{"formula": "orthorhombic manganese titanate", "sg": "Pnma", "xc": "r2SCAN", "density [g/cm³]": 4.90, "energy above competing phases [meV/atom]": 58, "cohesive energy [eV/atom]": 6.06, "measured": "MnTiO3 (R-3): density 4.54 g/cm³ (298 K)"}